Simulation summary

C8H16Au2N8Ni [C2/m]; r2SCAN+rVV10; Pugh's ratio B/G: 2.63; longitudinal acoustic velocity: 2.75 km/s; speed of sound (transverse waves): 1.38 km/s; vm: 1.55 km/s; Debye characteristic temperature: 213 K; glass limit of κ_lat: 0.66 W/m-K
SrPd(PO4)2 [C2/c]; DFT-r2SCAN; Pugh's ratio B/G: 1.77; longitudinal acoustic velocity: 5.80 km/s; speed of sound (transverse waves): 3.29 km/s; vm: 3.66 km/s; Debye characteristic temperature: 467 K; glass limit of κ_lat: 1.3 W/m-K
CdZnSi2As4 [I-4]; DFT-r2SCAN; Pugh's ratio B/G: 1.77; longitudinal acoustic velocity: 5.09 km/s; speed of sound (transverse waves): 2.89 km/s; vm: 3.21 km/s; Debye characteristic temperature: 338 K; glass limit of κ_lat: 0.75 W/m-K
NiMnF6 [R-3]; r2SCAN+U; Pugh's ratio B/G: 1.01; longitudinal acoustic velocity: 4.75 km/s; speed of sound (transverse waves): 3.10 km/s; vm: 3.40 km/s; Debye characteristic temperature: 449 K; glass limit of κ_lat: 1.2 W/m-K
Mg2CuGa [P21/m]; DFT-r2SCAN (remark: metallic, and in good metals electrons carry most of the heat); Pugh's ratio B/G: 1.86; longitudinal acoustic velocity: 5.00 km/s; speed of sound (transverse waves): 2.80 km/s; vm: 3.11 km/s; Debye characteristic temperature: 359 K; glass limit of κ_lat: 0.88 W/m-K
Ag5BiSe5 [C2/m]; DFT-r2SCAN (remark: metallic, and in good metals electrons carry most of the heat); Pugh's ratio B/G: 2.43; longitudinal acoustic velocity: 3.10 km/s; speed of sound (transverse waves): 1.60 km/s; vm: 1.79 km/s; Debye characteristic temperature: 186 K; glass limit of κ_lat: 0.43 W/m-K
Sr2Mg5Si3 [P4mm]; DFT-r2SCAN (remark: metallic, and in good metals electrons carry most of the heat); Pugh's ratio B/G: 1.25; longitudinal acoustic velocity: 6.13 km/s; speed of sound (transverse waves): 3.81 km/s; vm: 4.20 km/s; Debye characteristic temperature: 434 K; glass limit of κ_lat: 0.92 W/m-K
Ba2HfS4 [P21/m]; r2SCAN+rVV10; Pugh's ratio B/G: 3.10; longitudinal acoustic velocity: 3.16 km/s; speed of sound (transverse waves): 1.50 km/s; vm: 1.69 km/s; Debye characteristic temperature: 162 K; glass limit of κ_lat: 0.36 W/m-K
Ca2RhPt3Ga4 [P-4m2]; DFT-r2SCAN (remark: metallic, and in good metals electrons carry most of the heat); Pugh's ratio B/G: 3.84; longitudinal acoustic velocity: 4.11 km/s; speed of sound (transverse waves): 1.81 km/s; vm: 2.04 km/s; Debye characteristic temperature: 230 K; glass limit of κ_lat: 0.61 W/m-K
LaFe3Si2 [P63/mmc]; DFT-r2SCAN (remark: metallic, and in good metals electrons carry most of the heat); Pugh's ratio B/G: 1.66; longitudinal acoustic velocity: 5.78 km/s; speed of sound (transverse waves): 3.34 km/s; vm: 3.71 km/s; Debye characteristic temperature: 435 K; glass limit of κ_lat: 1.1 W/m-K
Ag3TeS [P-1]; DFT-r2SCAN (remark: metallic, and in good metals electrons carry most of the heat); Pugh's ratio B/G: 3.26; longitudinal acoustic velocity: 2.44 km/s; speed of sound (transverse waves): 1.14 km/s; vm: 1.28 km/s; Debye characteristic temperature: 134 K; glass limit of κ_lat: 0.33 W/m-K
Ba2PdAl3 [P63/mmc]; DFT-r2SCAN (remark: metallic, and in good metals electrons carry most of the heat); Pugh's ratio B/G: 1.72; longitudinal acoustic velocity: 3.70 km/s; speed of sound (transverse waves): 2.12 km/s; vm: 2.35 km/s; Debye characteristic temperature: 238 K; glass limit of κ_lat: 0.51 W/m-K
Zr3Pd2PtZn3 [P-62m]; DFT-r2SCAN (remark: metallic, and in good metals electrons carry most of the heat); Pugh's ratio B/G: 3.46; longitudinal acoustic velocity: 4.63 km/s; speed of sound (transverse waves): 2.12 km/s; vm: 2.39 km/s; Debye characteristic temperature: 274 K; glass limit of κ_lat: 0.74 W/m-K
Ta3W2Rh [P4/mmm]; DFT-r2SCAN (remark: metallic, and in good metals electrons carry most of the heat); Pugh's ratio B/G: 3.42; longitudinal acoustic velocity: 4.58 km/s; speed of sound (transverse waves): 2.10 km/s; vm: 2.37 km/s; Debye characteristic temperature: 277 K; glass limit of κ_lat: 0.75 W/m-K
Sc2Nb3Ge3 [Amm2]; DFT-r2SCAN (remark: metallic, and in good metals electrons carry most of the heat); Pugh's ratio B/G: 1.73; longitudinal acoustic velocity: 6.05 km/s; speed of sound (transverse waves): 3.46 km/s; vm: 3.84 km/s; Debye characteristic temperature: 437 K; glass limit of κ_lat: 1.1 W/m-K
PtCu7 [Fm-3m]; DFT-r2SCAN (remark: metallic, and in good metals electrons carry most of the heat); Pugh's ratio B/G: 2.67; longitudinal acoustic velocity: 4.91 km/s; speed of sound (transverse waves): 2.46 km/s; vm: 2.76 km/s; Debye characteristic temperature: 358 K; glass limit of κ_lat: 1.0 W/m-K